formula & symmetry & system & theory & remark & substitution energy [eV] \\
\hline
tetragonal SrHfO3 & I4/mcm & W substituting for Hf, 1 in 6 & HSE06 & doubtful: it includes the strain energy of another functional's geometry & 6.22 \\
LaYBi2 & R-3m & Si substituting for Bi, 1 in 14 & LDA & doubtful: it includes the strain energy of another functional's geometry & 1.36 \\
Sr2CuSi2O7 & P-421m & In substituting for Cu, 1 in 4 & r²SCAN & - & -1.90 \\
C15 Laves phase TaV2 & - & Ag_V, 1-in-16 replacement & r2SCAN+SOC & - & 0.83 \\
monoclinic Cs4Fe2O5 & C2/c & Zn_Fe, 1-in-8 replacement & r²SCAN & not the ground state & 0.86 \\
monoclinic Ti4NbNi3Ge4 & Pm & Au_Ni (3-fold site), 1-in-6 replacement & r2SCAN+rVV10 & - & 0.57 \\
monoclinic Ta2Mo2SSe7 & Pm & I_Se (site 4 of 7), 1-in-14 replacement & r2SCAN+D3(BJ) & - & 0.12 \\
trigonal La6CoTe2 & P31m & Y_La (13-fold site), 1-in-18 replacement & r2SCAN+SOC & doubtful: it includes the strain energy of another functional's geometry & 0.36 \\